| formula | symmetry | case | functional | work function [eV] |
|---|---|---|---|---|
| hexagonal MgTa2N3 | P6_3/mcm | (21-30) slab | LDA | 3.68 |